Computed values

Task: estimate the GGA-PBEsol result for Al₂Ga₄NP₃As₂ (Pm, no. 6).
Answer: E_f -0.36 eV/atom

Task: estimate the PET-OMat-S (machine-learned potential) result for La2PbI2 (R-3m) (remark: doubtful: it includes the strain energy of another functional's geometry).
Answer: E_f -1.23 eV/atom

Q: What does PET-OMat-S (machine-learned potential) give for IrPdCuGa (F-43m, no. 216)?
A: The E_f is -0.32 eV/atom.

Q: What does SevenNet-0 (machine-learned potential) give for AuAg3In8 (Pm-3m)?
A: The E_f is -0.10 eV/atom.

Task: estimate the HSE06 result for PdNiTe (Pnma, no. 62) (remark: doubtful: it includes the strain energy of another functional's geometry).
Answer: E_f -0.39 eV/atom

Q: What does HSE06 give for Co₈Al₃Si₅ (P1, no. 1) (remark: doubtful: it includes the strain energy of another functional's geometry)?
A: The E_f is -0.48 eV/atom.

Q: What does LDA give for Zr2Ni2Li (P4/mbm) (remark: doubtful: it includes the strain energy of another functional's geometry)?
A: The E_f is -0.27 eV/atom.

Task: estimate the HSE06 result for Zn₂GaPN₄ (Pmn2₁, no. 31).
Answer: E_f -0.50 eV/atom